First-principles data

* bare Pt(111), ordered monolayer of the carboxylic acid C9H18O2 (R-COOH → RCOO* + ½ H2, R = octyl), 3.75 molecules per nm², 1 per cell: optB88-vdW on rev-vdW-DF2 geometries (remark: not checked against measurements; noisy by about 0.05 eV) work function of the bare surface 6.00 eV
* bare Al(111), ordered monolayer of the thiol C6HF5S (R-SH → RS* + ½ H2, R = pentafluorophenyl), 3.63 molecules per nm², 2 per cell: rev-vdW-DF2 (remark: not checked against measurements) work function of the bare surface 4.27 eV
* Ta(110) (clean surface), ordered monolayer of the amine C10H6F17N (R-NH2 → RNH2*, R = 1H,1H,2H,2H-perfluorodecyl), 3.72 × 10¹⁴ molecules/cm², 2 per cell: optB88-vdW on rev-vdW-DF2 geometries (remark: not checked against measurements; noisy by about 0.05 eV) work function of the bare surface 4.99 eV
* bare β-Mo2N(001), ordered monolayer of the amine C18H39N (R-NH2 → RNH2*, R = octadecyl), 3.69 molecules per nm², 2 per cell: rev-vdW-DF2 (remark: not checked against measurements; r2SCAN+rVV10's magnetism here may be an artefact) work function of the bare surface 4.13 eV
* bare Ir(111), ordered monolayer of the amine C10H6F17N (R-NH2 → RNH2*, R = 1H,1H,2H,2H-perfluorodecyl), 2.62 molecules per nm², 1 per cell: r2SCAN+rVV10 on rev-vdW-DF2 geometries (remark: not checked against measurements) work function of the bare surface 5.65 eV
* Co(0001) (clean surface), ordered monolayer of the phosphonic acid C12H24F3O3P (R-PO(OH)2 → RPO3H* + ½ H2, R = 12,12,12-trifluorododecyl), 3.17 × 10¹⁴ molecules/cm², 1 per cell: optB88-vdW on rev-vdW-DF2 geometries (remark: not checked against measurements; noisy by about 0.05 eV) work function of the bare surface 5.24 eV
* Cu(100) (clean surface), ordered monolayer of the thiol C6HF5S (R-SH → RS* + ½ H2, R = pentafluorophenyl), 2.63 × 10¹⁴ molecules/cm², 1 per cell: rev-vdW-DF2 (remark: not checked against measurements) work function of the bare surface 4.81 eV
* bare RuO2(110), ordered monolayer of C6H6O (R-OH → RO* + H*, R = phenyl, H* on a surface anion), 2.55 molecules per nm², 1 per cell: rev-vdW-DF2 (remark: not checked against measurements; r2SCAN+rVV10's magnetism here may be an artefact) work function of the bare surface 5.68 eV
* bare Nb(110), ordered monolayer of the carboxylic acid C19H38O2 (R-COOH → RCOO* + ½ H2, R = octadecyl), 5.21 molecules per nm², 2 per cell: r2SCAN+rVV10 on rev-vdW-DF2 geometries (remark: not checked against measurements) work function of the bare surface 4.68 eV
* bare RuAl(110), ordered monolayer of the alcohol C12H26O (R-OH → RO* + ½ H2, R = dodecyl), 3.19 molecules per nm², 2 per cell: optB88-vdW on rev-vdW-DF2 geometries (remark: not checked against measurements; r2SCAN+rVV10's magnetism here may be an artefact; noisy by about 0.05 eV) work function of the bare surface 4.92 eV
* bare θ-TaN(0001), ending in Ta, ordered monolayer of the amine C10H6F17N (R-NH2 → RNH2*, R = 1H,1H,2H,2H-perfluorodecyl), 3.36 × 10¹⁴ molecules/cm², 1 per cell: optB88-vdW on rev-vdW-DF2 geometries (remark: not checked against measurements; noisy by about 0.05 eV) work function of the bare surface 5.26 eV
* bare Ti(0001), ordered monolayer of the carboxylic acid C13H26O2 (R-COOH → RCOO* + ½ H2, R = dodecyl), 3.85 molecules per nm², 2 per cell: rev-vdW-DF2 (remark: not checked against measurements; r2SCAN+rVV10's magnetism here may be an artefact) work function of the bare surface 4.59 eV
* bare tetragonal W2N(001), of the β-Mo2N type, ordered monolayer of the carboxylic acid C19H38O2 (R-COOH → RCOO* + ½ H2, R = octadecyl), 3.64 molecules per nm², 2 per cell: optB88-vdW on rev-vdW-DF2 geometries (remark: not checked against measurements; noisy by about 0.05 eV) work function of the bare surface 4.24 eV
* bare Ni(111), ordered monolayer of the phosphonic acid C2H7O3P (R-PO(OH)2 → RPO3H* + ½ H2, R = ethyl), 3.85 molecules per nm², 1 per cell: optB88-vdW on rev-vdW-DF2 geometries (remark: not checked against measurements; noisy by about 0.05 eV) work function of the bare surface 5.39 eV
* Mo(110) (clean surface), ordered monolayer of the carboxylic acid C12H22O2 (R-COOH → RCOO* + ½ H2, R = undec-10-enyl), 3.58 × 10¹⁴ molecules/cm², 1 per cell: optB88-vdW on rev-vdW-DF2 geometries (remark: not checked against measurements; noisy by about 0.05 eV) work function of the bare surface 4.85 eV
* bare TiN(100), ordered monolayer of the thiol C11H22S (R-SH → RS* + ½ H2, R = undec-10-enyl), 3.74 molecules per nm², 1 per cell: optB88-vdW on rev-vdW-DF2 geometries (remark: not checked against measurements; noisy by about 0.05 eV) work function of the bare surface 3.20 eV
* W(110) (clean surface), ordered monolayer of the carboxylic acid C13H23F3O2 (R-COOH → RCOO* + ½ H2, R = 12,12,12-trifluorododecyl), 3.54 × 10¹⁴ molecules/cm², 1 per cell: rev-vdW-DF2 (remark: not checked against measurements) work function of the bare surface 5.07 eV
* Ag(111) (clean surface), ordered monolayer of the phosphonic acid C11H23O3P (R-PO(OH)2 → RPO3H* + ½ H2, R = undec-10-enyl), 3.47 × 10¹⁴ molecules/cm², 1 per cell: optB88-vdW on rev-vdW-DF2 geometries (remark: not checked against measurements; noisy by about 0.05 eV) work function of the bare surface 4.82 eV
* bare WC(0001), ending in W, ordered monolayer of the thiol C6H6S (R-SH → RS* + ½ H2, R = phenyl), 3.42 × 10¹⁴ molecules/cm², 1 per cell: rev-vdW-DF2 (remark: not checked against measurements) work function of the bare surface 5.10 eV